Simulation summary

bare tetragonal SrTiO3(001), TiO2-ended, ordered monolayer of the sulfonic acid C8H18O3S (R-SO3H → RSO3* + H*, R = octyl, H* on a surface anion), 2.2 molecules per nm², 2 per cell / rev-vdW-DF2 / tail gauche bond count: 1 per cell / average number of bonds anchoring the adsorbate to the surface: 2 per molecule / average O–Ti bond length (molecule–surface): 2.07 Å
unfunctionalized NiAl(110), ordered monolayer of the thiol C11H24OS (R-SH → RS* + ½ H2, R = 11-hydroxyundecyl), 3.46 molecules per nm², 2 per cell / rev-vdW-DF2 / tail gauche bond count: 0 per cell / average number of bonds anchoring the adsorbate to the surface: 3 per molecule / average S–Ni bond length (molecule–surface): 2.38 Å / average S–Al bond length (molecule–surface): 2.50 Å
Cu(100) (clean surface), ordered monolayer of the thiol C11H25NS (R-SH → RS* + ½ H2, R = 11-aminoundecyl), 3.94 molecules per nm², 1 per cell / rev-vdW-DF2 (remark: without the metal adatoms that real thiolates bind) / tail gauche bond count: 0 per cell / average number of bonds anchoring the adsorbate to the surface: 4 per molecule / average S–Cu bond length (molecule–surface): 2.35 Å
bare Ru(10-10), ordered monolayer of the phosphonic acid C4H11O3P (R-PO(OH)2 → RPO3H* + ½ H2, R = butyl), 3.49 molecules per nm², 2 per cell / rev-vdW-DF2 / tail gauche bond count: 0 per cell / average number of bonds anchoring the adsorbate to the surface: 2 per molecule / average O–Ru bond length (molecule–surface): 2.08 Å